Within transition-state theory on rev-vdW-DF2//r²SCAN+rVV10 (no better than guessing on published processes), the initial uptake of tricarbonyl(trimethylenemethane)ruthenium after the inhibitor butanethiol (100 Pa; a full layer wherever it stays) on pair of bare Pt(111) and, as its reference, amorphous SiO₂ with 4.1 OH/nm² (partial pressure of the precursor: 10 Pa) (remark: this method missed its lab check on sticking probabilities; first steps on ideal surfaces, not a film's selectivity; one patch of a glass that a learned potential made; the limits are for a further step that takes 1 s or no time; the reference surface relaxed to a lower form; the slab has a lower form; this approach missed its lab check on selectivity; uptake on Pt(111) may be too low) is found to have a lower bound on the uptake rate on Pt(111) relative to that on SiO₂ at 250 °C, as log10 of -32.9, a lower bound on the uptake rate on Pt(111) relative to that on SiO₂ at 350 °C, as log10 of -27.7, a maximum log10 ratio of uptake rates, Pt(111) over SiO₂, at 250 °C (upper bound) of -30.5 and a maximum log10 ratio of uptake rates, Pt(111) over SiO₂, at 350 °C (upper bound) of -23.6.